Formula	System	Theory	Remark	Result
an O vacancy with added 2 H near the interface of SiO2 on Si0.75Ge0.25(110) strained to Si	0.3 Å into the amorphous SiO2 from interface 1	hybrid DFT (HSE06)	one site in one model; one charge is only metastable; the passivant doesn't stay bonded at the defect; this method missed its lab check	transition level above valence band of Si0.75Ge0.25 (+2/0) -1.20 eV; transition level above valence band of Si0.75Ge0.25 (+1/0) -2.87 eV
B on Si's site with added H near the interface of pseudomorphic Si0.75Ge0.25 on Si(001)	0.7 Å into the Si0.75Ge0.25 from interface 1	TASK	one site in one model; one charge is only metastable; the passivant doesn't stay bonded at the defect; the same calculation in HSE06 missed its lab check	transition level above valence band of Si0.75Ge0.25 (0/-1) 1.73 eV; transition level above valence band of Si0.75Ge0.25 (0/-2) 1.05 eV